We ran r2SCAN on Si-site Co at the symmetric tilt grain boundary with (114) boundary plane and [11̄0] tilt axis in C11b WSi₂ (most stable site, one solute atom per 0.82 nm²) (remark: may not be fully relaxed) and found that its shortest Co–Si interatomic distance involving the solute is 2.18 Å, its shortest Co–W interatomic distance involving the solute is 2.56 Å, its QTAIM charge of the Co solute is -0.74 e, its magnetic moment of the Co solute (Hirshfeld) is 0.00 μB and its V_Vor(Co solute) is 12.1 Å3.
When substitutional Co on the Si sublattice at the Σ5 (310)/[001] STGB in fluorite NiSi₂ (most stable site, one solute atom per 0.92 nm²) is calculated with r2SCAN, the shortest Co–Si interatomic distance involving the solute is 2.23 Å, the shortest Co–Ni interatomic distance involving the solute is 2.33 Å, the QTAIM charge of the Co solute is -0.59 e, the magnetic moment of the Co solute (Hirshfeld) is 0.43 μB and the V_Vor(Co solute) is 14.0 Å3.